HISS predicts that V_N near the Al2O3/Al0.25Ga0.75N(0001) interface (1.5 Å into Al0.25Ga0.75N from interface 1, Ga face (0001) of Al0.25Ga0.75N against Al2O3, site bonded to 1 Al + 3 Ga) (remark: one site in one model; the defect moves or rebonds away from this site; not converged with the cell's size; the same calculation in HSE06 missed its lab check) has a Fermi level position above the Al0.25Ga0.75N VBM where the stable charge state changes between +3 and +1 of 2.09 eV.

TASK gives an N vacancy near the interface of Si3N4 on polar Al0.25Ga0.75N surfaces (interface 2 between Al0.25Ga0.75N (N face, (000-1)) and amorphous Si3N4, 5.3 Å into the Si3N4, 3 Si nearest neighbours) (remark: one site in one model; a metastable level in HSE06; a lower state of another sort isn't counted; the same calculation in HSE06 missed its lab check) a Fermi level position above the Al0.25Ga0.75N VBM where the stable charge state changes between 0 and -1 of 2.59 eV.